Q: What does r2SCAN meta-GGA give for a neutral Nb-on-Sb antisite (4-fold site) in ScNbCo2Sb2 (space group Pmn21) (24-atom cell)?
A: The mean outward NN displacement Δr around the defect is -0.139 angstrom and the max. displacement of host atoms is 0.141 angstrom.